{"formula": "the gas-phase reaction Ir(cod)Cp → IrCp + cod", "case": "cod: 1,5-cyclooctadiene", "xc": "a collision-limit estimate on CCSD(T)//PBE0-D3(BJ) with Lindemann falloff", "remark": "not checked against measurements; the products need a change of spin", "log10 of the upper-bound first-order rate constant (s⁻¹) at 300 °C under 100 Pa of N₂": -25.4}
{"formula": "gas-phase reaction InBr3(AsH3) → InBr3 + AsH3", "xc": "a collision-limit estimate on ωB97M-V//PBE0-D3(BJ)", "remark": "not checked against measurements; at the collision or kT/h limit", "log₁₀ of the upper-bound high-pressure-limit rate coefficient in s⁻¹ at 400 °C": 13.1}